With ωB97X-D3(BJ), we obtain for gaseous AuMe(N2)⁺ (doublet, cation of: (dinitrogen)(methyl)gold) a vibrational zero-point energy of 1.146 eV, a harmonic frequency of the softest vibrational mode of 82 cm^-1 and a highest normal-mode frequency (harmonic) of 3192 cm^-1.

Calculations on gaseous Ir(cod)Cp (10 Pa in 100 Pa of N2, cod: 1,5-cyclooctadiene) with unimolecular rate theory on ωB97M-V//PBE0-D3(BJ) (remark: this method missed its lab check on main-group rates; faster routes may be missing) yield a common logarithm of the upper bound to the total one-step unimolecular thermal decomposition rate in s⁻¹ at 100 °C of -36.4, a common logarithm of the upper bound to the total one-step unimolecular thermal decomposition rate in s⁻¹ at 200 °C of -25.0, a common logarithm of the upper bound to the total one-step unimolecular thermal decomposition rate in s⁻¹ at 300 °C of -17.6, a common logarithm of the upper bound to the total one-step unimolecular thermal decomposition rate in s⁻¹ at 400 °C of -12.3 and a T at which k_uni,max = 0.01 s⁻¹ (upper bound, all one-step unimolecular decomposition channels) of 750 °C.

With transition-state theory on optB88-vdW//r2SCAN+rVV10, we obtain for the reaction AlH3(NMe3) → AlH3* + NMe3 (AlH3(NMe3) = trihydrido(trimethylamine)aluminium) on methylated a-SiO2 representing SiOCH, with surface densities of 2.8 nm⁻² for Si-CH3 and 1.4 nm⁻² for OH (1.45 nm² cell, gas at 10 Pa) (remark: r2SCAN+rVV10 missed its lab check on sticking probabilities; one patch of a glass that a learned potential made; the saddle may be that of another motion; the slab may have a lower form; with estimated vibrations) a common logarithm of the net per-site reaction rate in s⁻¹ at 150 °C, competition from other reactions ignored of -1.3, a common logarithm of the net per-site reaction rate in s⁻¹ at 250 °C, competition from other reactions ignored of -0.8, a common logarithm of the net per-site reaction rate in s⁻¹ at 350 °C, competition from other reactions ignored of -0.6 and a common logarithm of the net per-site reaction rate in s⁻¹ at 450 °C, competition from other reactions ignored of -0.6.

With CCSD(T)//ωB97X-D3(BJ), we obtain for the electron-impact fragmentation of InCl2(NH3) gas into the cation InCl(NH3)⁺ and the atomic anion Cl⁻ (remark: not checked against measurements) a thermochemical threshold at 0 K of 6.92 eV.